DFT results

compound & system & theory & remark & ⁶⁷Zn quadrupolar coupling constant C_Q [MHz] \\
\hline
non-crystalline InGaZnO4 formed by cooling at 270 kelvin per picosecond & Zn atom (bonded to 3 O; 2.97 Å from the defect) at interstitial H (charge +1; as a hydroxyl; nearest metals Ga at 2.5 Å, In at 2.7 Å, Zn at 3.0 Å, In at 3.2 Å and Ga at 3.6 Å) & HSE06 on r2SCAN geometries & such values missed their lab check; a learned potential made the glass & 48.0 \\